| crystal | space group | method | result |
|---|---|---|---|
| KFePd3O8 | Cm | r²SCAN | electrons per atom (filled shells, O 2p) 4.9; band centre from the valence band top (filled shells, O 2p) -3.87 eV |
| Ca2Pd5Zn2In | P4/mbm | r²SCAN | reflectance (450 nm) 54 %; reflectance (550 nm) 50 %; reflectance (633 nm) 62 %; reflectance (650 nm) 63 % |
| TaIr | P2_1/m | r²SCAN | calculated band gap 0.00 eV |
| ZrRh2IrB | P4/mmm | r²SCAN | sunlight absorbed by an opaque piece 47 %; daylight through a 10 nm film 24 %; width of hyperbolic range 0.00 eV; mean interband ε2 from 800 to 2500 nm 31 |
| C13H18N6O | P-1 | r2SCAN+rVV10 | formation energy -0.08 eV per atom |
| AcGaIrO6 | P312 | r²SCAN | sizes of spin moments (with spin-orbit coupling, Ir) 1.06 μB; sizes of spin moments (with spin-orbit coupling, O) 0.16 μB |
| VIrPtZn | P4mm | r²SCAN | mean Bader charge (V) 1.30 e; mean Bader charge (Ir) -0.97 e; mean Bader charge (Pt) -0.88 e; mean Bader charge (Zn) 0.54 e |
| Rb6BrF5 | C2/m | r2SCAN+rVV10 | formation energy -2.71 eV per atom |
| 4H-BaRuO3 | P63/mmc | r²SCAN | mean Bader charge (Ba) 1.62 e; mean Bader charge (Ru) 1.75 e; mean Bader charge (O) -1.13 e |
| Hg2ReO5(OH) | Cm | r2SCAN+rVV10 | electrons per atom (filled shells, H 1s) 0.3; band centre from the valence band top (filled shells, H 1s) -6.18 eV |
| La4P3O4 | Amm2 | r²SCAN | absorption of a small sphere in water (400 to 700 nm) 3.3 μm²/μm³; absorption of a small sphere in water (700 to 1350 nm) 2.5 μm²/μm³ |
| Tl2SrUSe4 | P2/m | r2SCAN+rVV10 | electron mass (at 3° from a) 1.6 m_e; electron mass (along b) 1.8 m_e; electron mass (at 3° from the normal to the ab plane) 36 m_e |